{"formula": "amorphous SiO2 with 4.1 OH per nm²", "case": "reaction O-H* + MoCl5 → O-MoCl4* + HCl at a full inhibitor layer of butanoic acid (bound by nPrCOOH + OH* → C4H7O2* + H2O; 3.4 per nm²), 1.45 nm² cell", "xc": "HSE06-D3(BJ)//r2SCAN+rVV10", "remark": "not checked against measurements; one patch of a glass that a learned potential made; the slab has a lower form", "energy of the adsorbed products relative to the separated reactants [eV]": 1.19}
{"formula": "the gas-phase reaction CoCp(CO)2 → Co(CO)2 + Cp", "xc": "CCSD(T)//PBE0-D3(BJ)", "remark": "not checked against measurements; a large T1 diagnostic", "ΔH_diss(298 K) of the bond [kJ/mol]": 395.8}
{"formula": "hexagonal Ru", "sg": "P63/mmc", "case": "free-standing 0.8 nm diameter [0001] nanowire, periodic cell of 16 atoms, current parallel to the wire, at 300 K", "xc": "r2SCAN", "remark": "not checked against measurements; magnetic here, unlike the bulk, perhaps spuriously", "conductance in the ballistic limit [G₀]": 3.38, "ballistic electrical conductance divided by cross-section area [×10¹⁵ S/m²]": 0.514, "conductance per unit cross section relative to bulk in the ballistic limit": 0.306, "fraction of bulk conductivity at the same constant scattering time": 0.117, "ballistic conductance fraction max(G↑, G↓)/(G↑ + G↓) [%]": 50}
{"formula": "monoclinic (P21/c) Hf0.5Zr0.5O2 with Gd on 6.25% of the cation sites, Sc on 6.25% of the cation sites and compensating vacancies on 3.12% of the O sites", "case": "stress-free, one quasi-random Hf14Zr14Gd2Sc2O62 cell", "xc": "r2SCAN+rVV10", "remark": "not checked against measurements", "shortest pseudocubic lattice parameter [angstrom]": 5.169, "second-longest pseudocubic lattice parameter [angstrom]": 5.194, "longest edge of the pseudocubic cell [angstrom]": 5.324}